Task: estimate the r²SCAN result for amorphous H32N31B22Si15 at 2.492 g/cm³ (remark: a learned potential made the glass).
Answer: zero-frequency dielectric constant 8.51

Q: What does r2SCAN+D3 give for amorphous Ge32As14Sb14S40 (remark: a learned potential made the glass)?
A: The calculated bandgap without tail states is 1.44 eV.